crystal & symmetry & theory & result & observed \\
\hline
C7H8CuIN2O2 & #2 & r2SCAN+rVV10 shifted to the HSE06 gap & n(0) 1.91; electronic contribution to the dielectric constant 3.64; real refractive index (589 nm) 2.01; static electronic birefringence 0.308; birefringence at 589 nm 0.400; threshold energy for direct absorption of 1 per micrometer 2.55 eV & - \\
Gd6FeCl10 & P-1 & r2SCAN+rVV10 shifted to the HSE06 gap & n(0) 2.36; electronic contribution to the dielectric constant 5.58; real refractive index (589 nm) 2.50; static electronic birefringence 0.170; birefringence at 589 nm 0.619; threshold energy for direct absorption of 1 per micrometer 1.04 eV & - \\
TcHgF6 & #12 & r2SCAN+rVV10 shifted to the HSE06 gap & n(0) 1.74; electronic contribution to the dielectric constant 3.03; real refractive index (589 nm) 1.78; static electronic birefringence 0.166; birefringence at 589 nm 0.196; Abbe number Vd 26 & - \\
TbLa2Cs3Se6 & #12 & r2SCAN+rVV10 shifted to the HSE06 gap & n(0) 2.25; electronic contribution to the dielectric constant 5.06; real refractive index (589 nm) 2.39; static electronic birefringence 0.083; birefringence at 589 nm 0.114; Abbe number Vd 11 & - \\
Y4CaSrS8 & #160 & r2SCAN+rVV10 shifted to the HSE06 gap & n(0) 2.17; electronic contribution to the dielectric constant 4.72; real refractive index (589 nm) 2.27; static electronic birefringence 0.034; birefringence at 589 nm 0.041; Abbe number Vd 16 & - \\
C40H28O2P2 & #2 & r2SCAN+rVV10 shifted to the HSE06 gap & n(0) 1.91; electronic contribution to the dielectric constant 3.66; real refractive index (589 nm) 2.04; static electronic birefringence 0.310; birefringence at 589 nm 0.494; Abbe number Vd 6.4 & - \\
SmNdBr5 & #11 & r2SCAN+rVV10 shifted to the HSE06 gap & n(0) 2.35; electronic contribution to the dielectric constant 5.51; real refractive index (589 nm) 2.13; static electronic birefringence 0.332; birefringence at 589 nm 0.408; threshold energy for direct absorption of 1 per micrometer 1.08 eV & - \\
Ge2As2Se5 & #164 & r2SCAN+rVV10 shifted to the HSE06 gap & n(0) 6.10; electronic contribution to the dielectric constant 37.2; real refractive index (589 nm) 5.35; static electronic birefringence 0.628; birefringence at 589 nm 1.772; threshold energy for direct absorption of 1 per micrometer 0.75 eV & - \\
bismuth telluroiodide (BiTeI) & #186 & r2SCAN+rVV10 shifted to the HSE06 gap & n(0) 3.32; electronic contribution to the dielectric constant 11.0; real refractive index (589 nm) 4.37; static electronic birefringence 0.198; birefringence at 589 nm 0.718; threshold energy for direct absorption of 1 per micrometer 1.78 eV & BiTeI (P3m1): electronic permittivity = 19 (in the basal plane) \\
cobalt sulfarsenide (CoAsS) & #31 & r2SCAN shifted to the HSE06 gap & n(0) 3.91; electronic contribution to the dielectric constant 15.3; real refractive index (589 nm) 5.13; static electronic birefringence 0.159; birefringence at 589 nm 0.481; threshold energy for direct absorption of 1 per micrometer 1.81 eV & - \\
C13H15NO & #2 & r2SCAN+rVV10 shifted to the HSE06 gap & n(0) 1.75; electronic contribution to the dielectric constant 3.08; real refractive index (589 nm) 1.80; static electronic birefringence 0.345; birefringence at 589 nm 0.398; Abbe number Vd 24 & - \\
Be2BrCl3 & Cm & r2SCAN+rVV10 shifted to the HSE06 gap & n(0) 1.70; electronic contribution to the dielectric constant 2.88; real refractive index (589 nm) 1.72; static electronic birefringence 0.060; birefringence at 589 nm 0.063; Abbe number Vd 53 & - \\